{"formula": "VMn3Te8", "case": "sheet", "xc": "r2SCAN+rVV10", "maximum spin magnetic moment on a single atom [μB]": 3.640}
{"formula": "Ag2MnSnS4", "sg": "I-4, no. 82", "case": "germanium dopant on a tin site, substitution level 1/4", "xc": "evGW@r2SCAN", "calculated width of the largest electronic gap close to EF [eV]": 1.760, "calculated electronic gap between occupied and empty levels [eV]": 1.760, "experiment": "undoped Ag2MnSnS4 (monoclinic): band gap = 2.0 eV"}
{"formula": "TiNb2C2", "sg": "C2/c", "case": "(110) surface, 17.8 Å film", "xc": "r2SCAN meta-GGA", "surface formation energy [J m⁻²]": 3.22}
{"formula": "TiNbGe", "sg": "P-62m, no. 189", "xc": "MACE-MPA-0 (machine-learned potential)", "ΔHf [eV/atom]": -0.59}
{"formula": "Ta3Nb2W5 (1 1 0)", "sg": "P2/m, no. 10", "case": "d_slab = 9.5 Å", "xc": "DFT (PBEsol)", "remark": "doubtful", "D(E) averaged from about 0.2 eV below to about 0.2 eV above EF [states/eV per atom]": 0.839}
{"formula": "In2Al2PAs3 (11-20)", "sg": "P3m1, no. 156", "case": "d_slab = 10.3 Å", "xc": "PET-OMAD-S (machine-learned potential)", "surface formation energy [J m⁻²]": 0.54}
{"formula": "neptunium (0 0 1)", "sg": "Pnma, no. 62", "case": "d_slab = 3.5 Å", "xc": "r2SCAN+SOC", "vacuum work function [eV]": 3.13}
{"formula": "MgCu6O8", "sg": "Fm-3m, no. 225", "case": "neutral magnesium interstitial, supercell of 30 atoms", "xc": "mBEEF", "D(E) averaged from about 0.4 eV below to about 0.4 eV above EF [states/eV per atom]": 0.399}
{"formula": "Ba4SbI5", "sg": "C2/m, no. 12", "xc": "r2SCAN meta-GGA", "volume [Å^3/atom]": 51.7}
{"formula": "MgTiTa2O8", "sg": "C2, no. 5", "case": "neutral oxygen vacancy (next to 2 Ta and 1 Ti), pure-element reservoirs, 48-atom supercell", "xc": "r2SCAN+D3(BJ)", "remark": "doubtful: the cell isn't fully relaxed", "formation enthalpy [eV]": 5.72}
{"formula": "MoZn3", "sg": "Pm-3m, no. 221", "xc": "HSE06 hybrid DFT", "calculated Eg [eV]": 0.00}
{"formula": "Hf2MnRh", "sg": "Fm-3m, no. 225", "xc": "DFT (PBEsol)", "D(E) averaged from about 0.2 eV below to about 0.2 eV above EF [states/eV per atom]": 0.408, "average band velocity magnitude at EF [10⁵ m/s]": 3.386}